Calculated properties

Q: What does PBEsol give for BaSrHfTiO6 in F-43m (-1.6% biaxial strain in the (001) plane)?
A: The average in-plane stress (σ_xx + σ_yy)/2 (tensile > 0) is -6.726 GPa.

Q: What does PBEsol give for tetragonal MgF2 ((001) biaxial strain, ε_∥ = -3.6%, ε_⊥ = 0)?
A: The average in-plane stress (σ_xx + σ_yy)/2 (tensile > 0) is -9.613 GPa.

Task: estimate the PBEsol result for tetragonal PbTiO3 in P4mm, No. 99 (ε_biax = +3% in the (001) plane) (remark: doubtful).
Answer: average in-plane stress (σ_xx + σ_yy)/2 (tensile > 0) 6.064 GPa

Task: estimate the PBE result for Ba3ZrSn2O9 in Cmmm (-1.5% biaxial strain in the (001) plane).
Answer: average in-plane stress (σ_xx + σ_yy)/2 (tensile > 0) -4.784 GPa

Task: estimate the r2SCAN result for Ta3VO10 in Amm2, No. 38 ((001) biaxial strain, ε_∥ = +1.6%, ε_⊥ = 0).
Answer: average in-plane stress (σ_xx + σ_yy)/2 (tensile > 0) 3.279 GPa

Q: What does rVV10 give for NiSi2 in I4/mcm, No. 140 (ε_biax = +2.4% in the (001) plane) (remark: doubtful)?
A: The average in-plane stress (σ_xx + σ_yy)/2 (tensile > 0) is 6.880 GPa.

Q: What does PBEsol give for SnSi2CGe2 in I-4m2, No. 119 ((001) biaxial strain, ε_∥ = +1.6%, ε_⊥ = 0)?
A: The average in-plane stress (σ_xx + σ_yy)/2 (tensile > 0) is 2.566 GPa.

Task: estimate the PBEsol result for GeSi4C4Sn in Imm2, No. 44 (ε_biax = +1.5% in the (001) plane).
Answer: average in-plane stress (σ_xx + σ_yy)/2 (tensile > 0) 3.550 GPa

Task: estimate the r2SCAN result for MoPd2NiGe2 in P-4m2, No. 115 (ε_biax = -0.8% in the (100) plane).
Answer: average in-plane stress (σ_xx + σ_yy)/2 (tensile > 0) -1.038 GPa

Task: estimate the PBEsol result for BaSr2Ti3O9 in P-3m1 (+2% biaxial strain in the (11-20) plane, other dimensions held).
Answer: average in-plane stress (σ_xx + σ_yy)/2 (tensile > 0) 8.029 GPa

Q: What does PBE give for Sr3Ti2SnO9 in P4/mmm, No. 123 (ε_biax = +4.5% in the (001) plane)?
A: The average in-plane stress (σ_xx + σ_yy)/2 (tensile > 0) is 11.88 GPa.

Task: estimate the PBEsol result for Nb6BiSb in Pm-3 (-1.5% biaxial strain in the (001) plane, other dimensions held).
Answer: average in-plane stress (σ_xx + σ_yy)/2 (tensile > 0) -7.118 GPa

Q: What does PBE give for V6PtSi in Pm-3 (-2.25% biaxial strain in the (001) plane)?
A: The average in-plane stress (σ_xx + σ_yy)/2 (tensile > 0) is -9.737 GPa.

Q: What does PBE give for Cs2Sn2Br3I3 in Pmmm, No. 47 (ε_biax = +0.75% in the (001) plane)?
A: The average in-plane stress (σ_xx + σ_yy)/2 (tensile > 0) is 0.324 GPa.

Q: What does PBE give for Hf3NbO8 in P-4m2, No. 115 (ε_biax = +1% in the (001) plane)?
A: The average in-plane stress (σ_xx + σ_yy)/2 (tensile > 0) is 5.417 GPa.

Q: What does PBE give for ZnSiO3 in C2/m, No. 12 ((010) biaxial strain, ε_∥ = -2.4%, ε_⊥ = 0)?
A: The average in-plane stress (σ_xx + σ_yy)/2 (tensile > 0) is -11.46 GPa.

Q: What does PBEsol give for Ga3AlAs4 in P3m1, No. 156 ((0001) biaxial strain, ε_∥ = +1.5%, ε_⊥ = 0)?
A: The average in-plane stress (σ_xx + σ_yy)/2 (tensile > 0) is 2.492 GPa.

Q: What does rev-vdW-DF2 give for WMo3Te8 in Imm2, No. 44 (ε_biax = -3.6% in the (001) plane)?
A: The average in-plane stress (σ_xx + σ_yy)/2 (tensile > 0) is -4.390 GPa.

Q: What does PBEsol give for CoNiSi4 in R-3m, No. 166 (ε_biax = +1% in the (0001) plane) (remark: doubtful)?
A: The average in-plane stress (σ_xx + σ_yy)/2 (tensile > 0) is 3.513 GPa.

Task: estimate the PBEsol result for chalcopyrite CuGaSe2 in I-42d (+1.6% biaxial strain in the (001) plane, other dimensions held).
Answer: average in-plane stress (σ_xx + σ_yy)/2 (tensile > 0) 2.278 GPa

Q: What does PBEsol give for NaLaSn2O6 in I-42m (+2% biaxial strain in the (110) plane)?
A: The average in-plane stress (σ_xx + σ_yy)/2 (tensile > 0) is 5.662 GPa.

Task: estimate the PBEsol result for beta-Ge3N4 in P63/m (+2.4% biaxial strain in the (0001) plane).
Answer: average in-plane stress (σ_xx + σ_yy)/2 (tensile > 0) 9.338 GPa

Task: estimate the LDA result for KNO3 phase IV in Pnma (+3% biaxial strain in the (001) plane, other dimensions held).
Answer: average in-plane stress (σ_xx + σ_yy)/2 (tensile > 0) 1.518 GPa

Q: What does PBE give for α-Si3N4 in P31c, No. 159 ((0001) biaxial strain, ε_∥ = +1%, ε_⊥ = 0)?
A: The average in-plane stress (σ_xx + σ_yy)/2 (tensile > 0) is 5.209 GPa.

Task: estimate the PBEsol result for BaCaTi2O6 in P4/mmm (+3% biaxial strain in the (001) plane).
Answer: average in-plane stress (σ_xx + σ_yy)/2 (tensile > 0) 9.842 GPa

Task: estimate the r2SCAN result for TaW6 in C2/m, No. 12 ((001) biaxial strain, ε_∥ = -3.6%, ε_⊥ = 0).
Answer: average in-plane stress (σ_xx + σ_yy)/2 (tensile > 0) -30.42 GPa

Q: What does LDA give for MoC in P3m1 (+3% biaxial strain in the (0001) plane)?
A: The average in-plane stress (σ_xx + σ_yy)/2 (tensile > 0) is 16.06 GPa.

Q: What does rigid-ion Morse (force field) give for Ti2SnO6 in C2, No. 5 ((001) biaxial strain, ε_∥ = +2%, ε_⊥ = 0) (remark: doubtful)?
A: The average in-plane stress (σ_xx + σ_yy)/2 (tensile > 0) is 3.244 GPa.

Task: estimate the PBEsol result for BaSrHf2O6 in Fm-3m (+1.6% biaxial strain in the (110) plane).
Answer: average in-plane stress (σ_xx + σ_yy)/2 (tensile > 0) 5.162 GPa

Q: What does LDA give for Cd6Se5Te in Cm, No. 8 ((100) biaxial strain, ε_∥ = +1.6%, ε_⊥ = 0)?
A: The average in-plane stress (σ_xx + σ_yy)/2 (tensile > 0) is 1.840 GPa.

Task: estimate the PBEsol result for Ba2CaWO6 in Fm-3m, No. 225 ((001) biaxial strain, ε_∥ = +1.6%, ε_⊥ = 0).
Answer: average in-plane stress (σ_xx + σ_yy)/2 (tensile > 0) 4.432 GPa

Q: What does PBEsol give for W3MoO12 in P4mm, No. 99 (ε_biax = +2% in the (001) plane)?
A: The average in-plane stress (σ_xx + σ_yy)/2 (tensile > 0) is 9.053 GPa.